First-principles data

Q: What does DD-r²SCAN give for a substitutional C impurity at the Si site neighboring a substitutional As impurity at the Si site in alpha-quartz SiO<sub>2</sub> (P3<sub>2</sub>21) (most stable configuration of each charge state) (remark: not checked against measurements)?
A: The lowest principal value of the elastic dipole (positive if it expands the crystal) (charge +1, Fermi level at the valence band top) is -8.7 eV, the middle principal value of the elastic dipole (positive if it expands the crystal) (charge +1, Fermi level at the valence band top) is -6.6 eV and the highest principal value of the elastic dipole (positive if it expands the crystal) (charge +1, Fermi level at the valence band top) is 0.6 eV.